Task: estimate the r²SCAN result for rock-salt strontium selenide [Fm-3m, #225] (+3% (001) biaxial strain, out-of-plane dimension fixed).
Answer: strain energy 17.60 meV atom⁻¹ and avg. in-plane stress (+ = tension) 2.943 GPa

Q: What does DFT-LDA give for AlBP2 [P-4m2, #115] (-0.75% equibiaxial strain in (110))?
A: The strain energy is 1.205 meV atom⁻¹ and the avg. in-plane stress (+ = tension) is -1.692 GPa.

Q: What does GGA-PBEsol give for Na3OCl [Pm-3m] (+0.5% biaxial strain in the (001) plane)?
A: The strain energy is 0.195 meV atom⁻¹ and the avg. in-plane stress (+ = tension) is 0.418 GPa.

Q: What does r²SCAN give for ScAuGe [P63mc] (-4.5% biaxial strain in the (0001) plane, other dimensions held)?
A: The strain energy is 86.34 meV atom⁻¹ and the avg. in-plane stress (+ = tension) is -18.51 GPa.

Task: estimate the GGA-PBEsol result for anti-La2O3-type Mg3Sb2 (-1% uniaxial deformation along [11-20]).
Answer: strain energy 0.433 meV atom⁻¹ and uniaxial stress (+ tensile, − compressive) -0.534 GPa

Task: estimate the PET-OMat-S (machine-learned potential) result for rock-salt TiC [Fm-3m] (-1.6% biaxial strain in the (001) plane).
Answer: strain energy 9.476 meV atom⁻¹ and avg. in-plane stress (+ = tension) -9.622 GPa

Q: What does MACE-MPA-0 (machine-learned potential) give for BeZnS2 [P-4m2, #115] (-3.6% strain along the [001] axis, no transverse cell relaxation)?
A: The strain energy is 8.601 meV atom⁻¹ and the uniaxial stress (+ tensile, − compressive) is -4.514 GPa.

Q: What does non-SCC DFTB (tight binding) give for beta-cristobalite silica [I-42d, #122] (+2.25% (001) biaxial strain, out-of-plane dimension fixed)?
A: The strain energy is 2.180 meV atom⁻¹ and the avg. in-plane stress (+ = tension) is 1.085 GPa.

Task: estimate the PET-OMat-S (machine-learned potential) result for AlBNAs [R3m] (-1% biaxial strain in the (0001) plane).
Answer: strain energy 2.914 meV atom⁻¹ and avg. in-plane stress (+ = tension) -3.745 GPa

Task: estimate the PET-MAD-S 1.6 (machine-learned potential) result for lithium antimonide (Li3Sb) [Fm-3m, #225] (-1% uniaxial deformation along [111]).
Answer: strain energy 0.502 meV atom⁻¹ and uniaxial stress (+ tensile, − compressive) -0.961 GPa

Task: estimate the DFT-LDA result for B2NP [Amm2, #38] (-3% uniaxial deformation along [100]).
Answer: strain energy 13.73 meV atom⁻¹ and uniaxial stress (+ tensile, − compressive) -12.59 GPa

Task: estimate the PET-OMat-S (machine-learned potential) result for lithium calcium germanate (Li2CaGeO4) [I-42m, #121] (+4.5% equibiaxial strain in (001)).
Answer: strain energy 18.01 meV atom⁻¹ and avg. in-plane stress (+ = tension) 5.669 GPa

Q: What does bond-order (force field) give for zinc-blende CdSe [F-43m] (-2.4% uniaxial strain along [001])?
A: The strain energy is 1.970 meV atom⁻¹ and the uniaxial stress (+ tensile, − compressive) is -0.961 GPa.

Task: estimate the SevenNet-l3i5 (machine-learned potential) result for BN [F-43m] (+2% biaxial strain in the (001) plane, other dimensions held).
Answer: strain energy 13.03 meV atom⁻¹ and avg. in-plane stress (+ = tension) 16.79 GPa

Q: What does r²SCAN+rVV10 give for Sc2InN3 [I4/mmm, #139] (+0.75% equibiaxial strain in (001))?
A: The strain energy is 1.440 meV atom⁻¹ and the avg. in-plane stress (+ = tension) is 2.864 GPa.

Task: estimate the GGA-PBEsol result for 2H-SiC [P63mc] (+1% biaxial strain in the (10-10) plane, other dimensions held).
Answer: strain energy 3.540 meV atom⁻¹ and avg. in-plane stress (+ = tension) 5.581 GPa

Q: What does PET-OMAD-S (machine-learned potential) give for indium phosphide (InP) (+0.75% equibiaxial strain in (111))?
A: The strain energy is 1.199 meV atom⁻¹ and the avg. in-plane stress (+ = tension) is 1.001 GPa.

Task: estimate the rigid-ion Morse (force field) result for rutile tin dioxide (-1% equibiaxial strain in (001)).
Answer: strain energy 3.069 meV atom⁻¹ and avg. in-plane stress (+ = tension) -4.191 GPa

Q: What does GGA-PBEsol give for InBN2 [P-4m2, #115] (-1% equibiaxial strain in (001))?
A: The strain energy is 2.432 meV atom⁻¹ and the avg. in-plane stress (+ = tension) is -3.750 GPa.

Q: What does MEAM (force field) give for V [Im-3m] (-0.5% biaxial strain in the (001) plane)?
A: The strain energy is 0.499 meV atom⁻¹ and the avg. in-plane stress (+ = tension) is -1.147 GPa.

Task: estimate the PET-MAD-S 1.6 (machine-learned potential) result for Al2PAs [P-4m2, #115] (+1.5% equibiaxial strain in (001)).
Answer: strain energy 3.380 meV atom⁻¹ and avg. in-plane stress (+ = tension) 1.640 GPa

Task: estimate the GGA-PBE result for sphalerite (zinc sulfide) (-1% equibiaxial strain in (001)).
Answer: strain energy 1.327 meV atom⁻¹ and avg. in-plane stress (+ = tension) -0.908 GPa

Task: estimate the GGA-PBEsol result for galena (lead sulfide) (+2% equibiaxial strain in (001)).
Answer: strain energy 9.331 meV atom⁻¹ and avg. in-plane stress (+ = tension) 2.816 GPa

Q: What does GGA-PBE give for zinc-blende beryllium sulfide (+3% uniaxial deformation along [111])?
A: The strain energy is 7.094 meV atom⁻¹ and the uniaxial stress (+ tensile, − compressive) is 5.375 GPa.

Q: What does rigid-ion Morse (force field) give for NaCl-type strontium oxide (+2.25% (001) biaxial strain, out-of-plane dimension fixed)?
A: The strain energy is 9.726 meV atom⁻¹ and the avg. in-plane stress (+ = tension) is 3.788 GPa.

Q: What does GGA-PBEsol give for rock-salt calcium sulfide (+1.6% (111) biaxial strain, out-of-plane dimension fixed)?
A: The strain energy is 4.537 meV atom⁻¹ and the avg. in-plane stress (+ = tension) is 2.188 GPa.

Q: What does SevenNet-l3i5 (machine-learned potential) give for ZnTe [F-43m] (+1.6% biaxial strain in the (001) plane, other dimensions held)?
A: The strain energy is 4.404 meV atom⁻¹ and the avg. in-plane stress (+ = tension) is 1.445 GPa.

Q: What does MACE-MPA-0 (machine-learned potential) give for NaNCO [R3m] (+2.4% biaxial strain in the (0001) plane)?
A: The strain energy is 2.033 meV atom⁻¹ and the avg. in-plane stress (+ = tension) is 0.863 GPa.

Q: What does PET-OMat-S (machine-learned potential) give for magnesium silicide (Mg2Si) [Fm-3m, #225] (-1.5% uniaxial deformation along [001])?
A: The strain energy is 1.717 meV atom⁻¹ and the uniaxial stress (+ tensile, − compressive) is -1.670 GPa.

Q: What does MACE-MPA-0+D3(BJ) (machine-learned potential) give for cubic sodium sulfide (-2% equibiaxial strain in (001))?
A: The strain energy is 4.022 meV atom⁻¹ and the avg. in-plane stress (+ = tension) is -1.461 GPa.

Q: What does GFN1-xTB (tight binding) give for indium nitride (InN) (+1.5% equibiaxial strain in (0001))?
A: The strain energy is 3.199 meV atom⁻¹ and the avg. in-plane stress (+ = tension) is 1.938 GPa.

Q: What does DFT-LDA give for potassium tetrabromopalladate(II) (K2PdBr4) [P4/mmm, #123] (+3% uniaxial deformation along [001])?
A: The strain energy is 1.833 meV atom⁻¹ and the uniaxial stress (+ tensile, − compressive) is 0.632 GPa.